Crystal  Theory  Remark  Result
CH2OH* dissociation to HCHO* + H* at the (111) surface of rhodium  harmonic transition-state theory on r²SCAN+rVV10//rev-vdW-DF2  the same calculation in rev-vdW-DF2 missed its lab check on barriers; the slab's lower magnetic state isn't used  log10 of the forward rate constant in s⁻¹ at 200 °C 6.6; log10 of the forward rate constant in s⁻¹ at 300 °C 7.8; log10 of the forward rate constant in s⁻¹ at 400 °C 8.6; log10 of the backward rate constant in site⁻¹ s⁻¹ at 300 °C and unit coverages 4.4
the reaction Mo(cyclo[CCHCHCHCHCH])(C6H6)* → Mo(C6H6)* + cyclo[CCHCHCHCHCH]* on Mo(321)  harmonic transition-state theory on rev-vdW-DF2  this method missed its lab check on barriers; the barrier may be too low, as DFT didn't follow the whole path; the barrier may be far too high, as the path may not begin at the reactant's lowest pose  log10 of the forward rate constant in s⁻¹ at 200 °C 5.9; log10 of the forward rate constant in s⁻¹ at 300 °C 7.2; log10 of the forward rate constant in s⁻¹ at 400 °C 8.1; log10 of the backward rate constant in site⁻¹ s⁻¹ at 300 °C and unit coverages 5.1
CHCHCHC* + O* → CCHCHC* + OH* on Ru(10-11)  harmonic transition-state theory on RPBE//rev-vdW-DF2  -  log10 of the site-normalized forward rate constant in s⁻¹ at unit coverages, 200 °C -1.1; log10 of the site-normalized forward rate constant in s⁻¹ at unit coverages, 300 °C 1.4; log10 of the site-normalized forward rate constant in s⁻¹ at unit coverages, 400 °C 3.2; log10 of the backward rate constant in site⁻¹ s⁻¹ at 300 °C and unit coverages 3.1